Computed values

With PBE0-D3(BJ)//ωB97X-D3(BJ), we obtain for the formation of Nb(CH2)(CH3)2Cl2 and OH from Nb(CH3)3Cl2 and a free O atom via gas-phase abstraction (remark: the same calculation in ωB97M-V missed its lab check on activation energies) a Δ‡H at 298 K (triplet PES, referenced to separated reactants) of -2.4 kJ/mol.

Calculations on the formation of Ti(CH2)Cl3 and OH from Ti(CH3)Cl3 and a free O atom via gas-phase abstraction with ωB97M-V//ωB97X-D3(BJ) (remark: this method missed its lab check on activation energies; a lower saddle may exist) yield a Δ‡H at 298 K (triplet PES, referenced to separated reactants) of 24.5 kJ/mol.

Calculations on the gas-phase oxidative addition Mo(EtCp)2 + SiH4 → MoH(EtCp)2(SiH3) with r2SCAN-D4//ωB97X-D3(BJ) (remark: the same calculation in ωB97M-V missed its lab check on activation energies; spin-contaminated) yield an activation enthalpy ΔH‡ at 298 K for the singlet pathway from isolated reactants of 36.1 kJ/mol.

Calculations on the gas-phase abstraction channel Ni(tmeda)Cl2 + OH → Ni(CH3N(CH2)CH2CH2N(CH3)CH3)Cl2 + H2O (tmeda: tetramethylethylenediamine) with r2SCAN-D4//ωB97X-D3(BJ) (ωB97X-V for some structures) (remark: the same calculation in ωB97M-V missed its lab check on activation energies; spin-contaminated) yield a Δ‡H at 298 K (doublet PES, referenced to separated reactants) of -55.7 kJ/mol.